## AlAs (F-43m) with Cd on 3.12% of the Al sites (6.8×10²⁰ cm⁻³), periodic array of neutral dopants, at the undoped r2SCAN lattice, no spin-orbit coupling
r²SCAN results
remark: not checked against measurements
Fermi level position below the valence band maximum of the undoped host at the same hole concentration with a jellium background: 0.143 eV

## beryllium- and tin-codoped wurtzite GaN, with 12.5% and 12.5% of cation sites occupied, respectively, zero stress, one Ga36Be6Sn6N48 SQS supercell, best unconstrained minimum-energy path found for switching 48 f.u.
r²SCAN results
remark: not checked against measurements
ferroelectric switching energy barrier: 103.6 meV per formula unit

## a-SiO2 (4.1 OH/nm²), reaction O-H* + O-Zr(NEt2)3* → (O)2Zr(NEt2)2* + HNEt2 (later ligand exchange; following O-H* + Zr(NEt2)4 → O-Zr(NEt2)3* + HNEt2; the grafted Zr is bonded to one O of the surface), A_cell = 1.45 nm²
r2SCAN+rVV10 results
remark: may be largely strain; one patch of a glass that a learned potential made
vacuum-aligned highest occupied eigenvalue of the slab in the final state without any gas-phase product: -5.35 eV
post-reaction slab LUMO (vs. vacuum, any volatile product removed): -1.44 eV
outward dipole of the supercell after the reaction and removal of any gaseous by-product, minus that of the pre-reaction surface: 0.00 e Å

## the reaction Al(CH3CH(CH2)CH3)(iPr-amd)* → Al(CH3CH(CH2)CH3)* + iPr-amd* on Al-terminated Ni2Al3(10-11), iPr-amd: N,N'-diisopropylacetamidinate
r2SCAN+rVV10//rev-vdW-DF2 results
remark: this method puts whole depositions too far uphill
reaction energy E_rxn, non-interacting separate adsorbates: -0.13 eV

## OH-terminated 4H-SiC(0001) (one OH per surface Si atom), O atom (bonded to C and Al; accepting 2 H bonds from O) of intact adsorbed AlMe2(OiPr), at a coverage of 1.02/nm²
PBEsol ΔSCF on r2SCAN+rVV10 geometries results
remark: not checked against measurements; an idealized termination
O 1s binding energy shift relative to O bonded to C and Al in gas-phase AlMe2(OiPr): -0.64 eV

## m-zirconia, Cl_O–F_i center, lowest formation energy configuration for each q
r²SCAN results
remark: one charge would lose its carrier to a band; not checked against measurements
(0/−) defect level above the top of the valence band: 4.17 eV
linear pressure coefficient of ε(0/-1) − E_VBM: 18 meV/GPa
d(EC − ET)/dp, 0/-1 level: -17 meV/GPa

## splitting of surface-bound HCOOH into surface-bound HCOO and H on the iridium (111) surface already carrying 1.9 cyclopentadienyl ligands per square nanometer, slab cell with a surface area of 1.61 nm²
optB88-vdW//rev-vdW-DF2 results
remark: the same calculation in rev-vdW-DF2 missed its lab check on clean surfaces' barriers; the layer has a lower arrangement that the search missed; the clean surface's cell may differ in width
transition-state destabilization relative to the clean surface, both energies referenced to the gas (positive = less stable): -0.11 eV

## aqueous conversion of [Ce(C7H3NO4)(H2O)6]⁺ (capped square antiprismatic, doublet, ligand bound by 2 carboxyl O and 1 ring N) to [Ce(C7H3NO4)(H2O)5]⁺ (dodecahedral, doublet, ligand bound by 2 carboxyl O and 1 ring N), balanced by liquid water; ligand, in any protonation state: dipicolinate
LC-ωPBE-D3(BJ)/SMD//B3LYP-D4 with no outer waters results
remark: not checked against measurements
standard ΔG at 25 °C: -3.2 kJ/mol

## reaction SiH3CH3* → CH3* + SiH3* on Si-terminated PtSi(011) (axes b < a < c) precovered with 3.8 CH2CHCH2 per nm², slab cell with a surface area of 1.58 nm²
rev-vdW-DF2 results
remark: the barrier may be too high, as the path starts above the reactants' lowest state
C-Si bond length in the transition state (breaking bond): 2.19 Å
transition-state imaginary-mode wavenumber with immobile slab atoms, sign dropped: 447 cm⁻¹
net Bader charge on the adsorbate in the activated complex: -0.11 e
change in forward activation energy on including zero-point energy: -0.04 eV

## a-InZnO (In:Zn = 5:1), In atom (with a share of the trapped electrons; neighbours O at 2.13, 2.14 and 2.15 Å; nearest metal Zn at 2.65 Å; 4.02 Å from the defect) at interstitial H (charge -1; as a hydroxyl; nearest metals In at 2.5 Å, In at 2.6 Å, In at 2.6 Å, In at 2.8 Å and In at 2.9 Å)
LAK on r2SCAN geometries results
remark: such values missed their lab check, which had only other elements; a learned potential made the glass; it may ionize in a larger cell; metals trap two of the electrons, and in HSE06 such forms are almost never as stable as charge +1
¹¹⁵In NQCC (C_Q): -336 MHz
EFG asymmetry parameter η: 0.33

## Mo(110) with half a monolayer of O adsorbed at three-fold hollows in a (2×1) pattern, N atom (in C3H8N; bonded to 2 C, and to 2 Mo of the surface) of reacted Zr(NEtMe)4 (split into C9H24N3Zr (on Mo and O) and C3H8N (on Mo)), at a coverage of 0.55/nm²
RPBE ΔSCF on r2SCAN+rVV10 geometries results
remark: its lab check passed, but had no case like this; other products may be lower
N 1s BE (vs. EF, one-point calibration to experiment): 398.19 eV

## wet-etch step in which aqueous OH⁻ breaks the Si-O bond of the SiO2 cluster model Si(OH)F2-OSiH3, with 2 extra explicit water molecules and 1 M etchant, via an associative route
LC-ωPBE-D3(BJ)/SMD//B3LYP-D4 results
remark: this method missed its lab check; the change with temperature is unreliable
log10 of the per-bond transition state theory rate in s⁻¹ at 80 °C in 1 M etchant: 4.6

## amorphous InGaZnO4 (cooled at 3 K/ps), metal with a share of the trapped electrons at an O vacancy holding one H (charge -1; with two electrons trapped on metals)
LAK ΔSCF on r2SCAN geometries results
remark: not checked against measurements; a learned potential made the glass; most sites may ionize in a larger cell; most sites are probably less stable than at charge +1
Zn 2p binding energy shift scatter (1σ, 9 sites where the selected atom is Zn): 0.19 eV

## SiI3CH2CHCH2 adsorbed on Co/Si-terminated CoSi2(110)
optB88-vdW//rev-vdW-DF2 results
remark: the same calculation in rev-vdW-DF2 missed its lab check
adsorption energy, with more negative values meaning stronger binding: -1.83 eV
formation energy with CH4(g), SiH4(g), HI(g) and H2(g) as reference species: -1.12 eV

## amorphous oxide with a metal composition of In:Ga:Zn = 5:1:6, Zn atom (bonded to 4 O; 3.27 Å from the defect) at interstitial H (charge -1; as a hydroxyl; nearest metals In at 2.7 Å, Zn at 2.7 Å, Ga at 2.8 Å, Zn at 2.8 Å and Zn at 3.3 Å)
LAK on r2SCAN geometries results
remark: such values missed their lab check; a learned potential made the glass; it may ionize in a larger cell; metals trap two of the electrons, and in HSE06 such forms are almost never as stable as charge +1
⁶⁷Zn quadrupolar coupling constant C_Q: 23.5 MHz

## HfZrO4 [Pc], Si on Hf's site next to W on Hf's site, polar orthorhombic phase, Hf and Zr in alternate (001) planes, charge -1, spin 3/2, about C1 symmetry, nucleus: O with 1 Si at 1.67 Å and 2 Zr at 2.16 to 2.32 Å, 3.15 Å from the atom with the most spin
PBEsol on HSE06 geometries results
isotropic ¹⁷O hyperfine constant A_iso: -5.32 MHz
anisotropic ¹⁷O hyperfine coupling constant b (A∥ = a + 2b): -0.99 MHz
CQ(¹⁷O): -4.29 MHz
Voronoi atomic spin population ρ: 0.034 electrons